gaseous Zn(nBu), name: butylzinc
functional: ωB97X-D3(BJ)
Hirshfeld charge q(Zn): 0.18 e
Hirshfeld charge on the butyl ligand: -0.18 e
Hirshfeld ρ_s(Zn): 0.72
Hirshfeld spin population on the butyl ligand: 0.28

gaseous ZnCl(OCH2CF3)⁺, doublet, cation of: chloro(2,2,2-trifluoroethoxo)zinc
functional: ωB97X-D3(BJ)
Hirshfeld charge q(Zn): 0.70 e
Hirshfeld charge q(Cl): -0.17 e
Hirshfeld charge on the 2,2,2-trifluoroethoxo ligand: 0.47 e
Hirshfeld ρ_s(Zn): 0.02
Hirshfeld ρ_s(Cl): 0.01
Hirshfeld spin population on the 2,2,2-trifluoroethoxo ligand: 0.98

gaseous ZnCl2(SMe2)⁻, doublet, anion of: dichloro(dimethyl sulfide)zinc
functional: ωB97X-D3(BJ)
Hirshfeld charge q(Zn): 0.02 e
minimum Hirshfeld charge on a single Cl atom: -0.50 e
highest Hirshfeld charge on any Cl atom: -0.47 e
Hirshfeld charge on the dimethyl sulfide ligand: -0.04 e
Hirshfeld ρ_s(Zn): 0.76
lowest Hirshfeld spin population on a single Cl atom: 0.07